compound; symmetry; method; result
Nb3Ru5B2; P4/mbm, no. 127; DFT (r2SCAN); "mean Bader basin volume V_Bader of Nb 12.8 Å3; mean Bader basin volume V_Bader of Ru 15.9 Å3; mean Bader basin volume V_Bader of B 7.3 Å3"
CaRuSn; P4/nmm, no. 129; DFT (r2SCAN); "mean Bader basin volume V_Bader of Ca 15.3 Å3; mean Bader basin volume V_Bader of Ru 22.2 Å3; mean Bader basin volume V_Bader of Sn 33.7 Å3"
AgScP2O7; C2; DFT (r2SCAN); "mean Bader basin volume V_Bader of Ag 18.3 Å3; mean Bader basin volume V_Bader of Sc 8.5 Å3; mean Bader basin volume V_Bader of P 2.8 Å3; mean Bader basin volume V_Bader of O 14.4 Å3"
Pd4PtAg; Fddd, no. 70; DFT (r2SCAN); "mean Bader basin volume V_Bader of Pd 15.1 Å3; mean Bader basin volume V_Bader of Pt 17.2 Å3; mean Bader basin volume V_Bader of Ag 14.5 Å3"
ScRh2Zn; P4/mmm, no. 123; DFT (r2SCAN); "mean Bader basin volume V_Bader of Sc 9.7 Å3; mean Bader basin volume V_Bader of Rh 19.1 Å3; mean Bader basin volume V_Bader of Zn 11.4 Å3"
Cs8AuBr3; R-3m, no. 166; r2SCAN+rVV10; "mean Bader basin volume V_Bader of Cs 66.9 Å3; mean Bader basin volume V_Bader of Au 57.1 Å3; mean Bader basin volume V_Bader of Br 51.3 Å3"
IrPtZn4Ge2; P-6m2; DFT (r2SCAN); "mean Bader basin volume V_Bader of Ir 20.9 Å3; mean Bader basin volume V_Bader of Pt 21.1 Å3; mean Bader basin volume V_Bader of Zn 12.8 Å3; mean Bader basin volume V_Bader of Ge 15.8 Å3"
HfRh5Zn2; I4/mmm, no. 139; DFT (r2SCAN); "mean Bader basin volume V_Bader of Hf 11.7 Å3; mean Bader basin volume V_Bader of Rh 16.1 Å3; mean Bader basin volume V_Bader of Zn 10.7 Å3"
LaAc3Al4O12; R-3m, no. 166; DFT (r2SCAN); "mean Bader basin volume V_Bader of La 17.0 Å3; mean Bader basin volume V_Bader of Al 3.2 Å3; mean Bader basin volume V_Bader of Ac 18.5 Å3; mean Bader basin volume V_Bader of O 11.8 Å3"
Ba(VO)2(HSeO3)2(SeO3)2; P2_1/c, no. 14; r2SCAN+U; "mean Bader basin volume V_Bader of Ba 23.9 Å3; mean Bader basin volume V_Bader of V 7.4 Å3; mean Bader basin volume V_Bader of H 1.4 Å3; mean Bader basin volume V_Bader of Se 14.9 Å3; mean Bader basin volume V_Bader of O 14.4 Å3"
C12H10Cl2N2Zn; P-1, no. 2; r2SCAN+rVV10; "mean Bader basin volume V_Bader of N 13.2 Å3; mean Bader basin volume V_Bader of H 6.3 Å3; mean Bader basin volume V_Bader of Zn 12.2 Å3; mean Bader basin volume V_Bader of C 10.4 Å3; mean Bader basin volume V_Bader of Cl 34.3 Å3"
HoNbO4; C2/c; DFT (r2SCAN); "mean Bader basin volume V_Bader of Ho 12.3 Å3; mean Bader basin volume V_Bader of Nb 9.5 Å3; mean Bader basin volume V_Bader of O 12.7 Å3"
La3N2Se; Cmcm; DFT (r2SCAN); "mean Bader basin volume V_Bader of La 23.1 Å3; mean Bader basin volume V_Bader of N 16.2 Å3; mean Bader basin volume V_Bader of Se 35.3 Å3"
La4Zn2Al; R-3m, no. 166; DFT (r2SCAN); "mean Bader basin volume V_Bader of La 28.8 Å3; mean Bader basin volume V_Bader of Zn 29.2 Å3; mean Bader basin volume V_Bader of Al 28.6 Å3"
V4C3S; P6_3/mmc, no. 194; DFT (r2SCAN); "mean Bader basin volume V_Bader of V 7.9 Å3; mean Bader basin volume V_Bader of C 10.8 Å3; mean Bader basin volume V_Bader of S 16.5 Å3"
SiH3I; P2_1/c, no. 14; r2SCAN+rVV10; "mean Bader basin volume V_Bader of Si 7.2 Å3; mean Bader basin volume V_Bader of H 12.6 Å3; mean Bader basin volume V_Bader of I 49.9 Å3"
Ni3Ir7; C2/m, no. 12; DFT (r2SCAN); "mean Bader basin volume V_Bader of Ni 9.6 Å3; mean Bader basin volume V_Bader of Ir 14.9 Å3"
Hf3ZrSn2C2; P3m1; DFT (r2SCAN); "mean Bader basin volume V_Bader of Hf 13.8 Å3; mean Bader basin volume V_Bader of Zr 14.2 Å3; mean Bader basin volume V_Bader of Sn 27.8 Å3; mean Bader basin volume V_Bader of C 14.4 Å3"
Ca2RhGe2; P4/mbm, no. 127; DFT (r2SCAN); "mean Bader basin volume V_Bader of Ca 13.7 Å3; mean Bader basin volume V_Bader of Rh 26.6 Å3; mean Bader basin volume V_Bader of Ge 24.4 Å3"
Zr2Pt2Al; P4/mbm, no. 127; DFT (r2SCAN); "mean Bader basin volume V_Bader of Zr 13.4 Å3; mean Bader basin volume V_Bader of Pt 25.7 Å3; mean Bader basin volume V_Bader of Al 15.7 Å3"
CaY15O24; C2, no. 5; DFT (r2SCAN); "mean Bader basin volume V_Bader of Ca 12.0 Å3; mean Bader basin volume V_Bader of Y 12.9 Å3; mean Bader basin volume V_Bader of O 16.4 Å3"
K2PbInBr5; Cmc2_1, no. 36; r2SCAN+rVV10; "mean Bader basin volume V_Bader of K 22.0 Å3; mean Bader basin volume V_Bader of Pb 25.4 Å3; mean Bader basin volume V_Bader of In 35.1 Å3; mean Bader basin volume V_Bader of Br 43.1 Å3"
Ba4PdGa4; P4_2/nmc, no. 137; DFT (r2SCAN); "mean Bader basin volume V_Bader of Ba 33.3 Å3; mean Bader basin volume V_Bader of Pd 24.7 Å3; mean Bader basin volume V_Bader of Ga 33.3 Å3"
Sr3Pd2; P4/mbm; DFT (r2SCAN); "mean Bader basin volume V_Bader of Sr 24.8 Å3; mean Bader basin volume V_Bader of Pd 38.0 Å3"
Sc2Co3Ge5; C2/c, no. 15; DFT (r2SCAN); "mean Bader basin volume V_Bader of Sc 11.4 Å3; mean Bader basin volume V_Bader of Co 13.6 Å3; mean Bader basin volume V_Bader of Ge 17.4 Å3"
Cu10Hg3Zn2Sn5S20; C2, no. 5; DFT (r2SCAN); "mean Bader basin volume V_Bader of Cu 14.0 Å3; mean Bader basin volume V_Bader of Hg 24.0 Å3; mean Bader basin volume V_Bader of Zn 13.4 Å3; mean Bader basin volume V_Bader of Sn 18.9 Å3; mean Bader basin volume V_Bader of S 24.8 Å3"
Cs2MgU2Se6; C2/m, no. 12; r2SCAN+rVV10; "mean Bader basin volume V_Bader of Cs 38.4 Å3; mean Bader basin volume V_Bader of Mg 6.5 Å3; mean Bader basin volume V_Bader of U 20.7 Å3; mean Bader basin volume V_Bader of Se 38.0 Å3"
BaMn3(PO4)3; Imma, no. 74; r2SCAN+U; "mean Bader basin volume V_Bader of Ba 24.6 Å3; mean Bader basin volume V_Bader of Mn 9.5 Å3; mean Bader basin volume V_Bader of P 2.8 Å3; mean Bader basin volume V_Bader of O 15.0 Å3"
Hf2NiGe2; C2/m, no. 12; DFT (r2SCAN); "mean Bader basin volume V_Bader of Hf 14.7 Å3; mean Bader basin volume V_Bader of Ni 14.1 Å3; mean Bader basin volume V_Bader of Ge 19.0 Å3"
Ca3Pt2Si4; C2/m, no. 12; DFT (r2SCAN); "mean Bader basin volume V_Bader of Ca 13.9 Å3; mean Bader basin volume V_Bader of Pt 32.0 Å3; mean Bader basin volume V_Bader of Si 20.9 Å3"
TaRuRhPt; Pmmm, no. 47; DFT (r2SCAN); "mean Bader basin volume V_Bader of Ta 12.0 Å3; mean Bader basin volume V_Bader of Ru 14.8 Å3; mean Bader basin volume V_Bader of Rh 14.9 Å3; mean Bader basin volume V_Bader of Pt 17.3 Å3"
RbAlH2; Pnma, no. 62; DFT (r2SCAN); "mean Bader basin volume V_Bader of Rb 29.8 Å3; mean Bader basin volume V_Bader of Al 19.9 Å3; mean Bader basin volume V_Bader of H 17.1 Å3"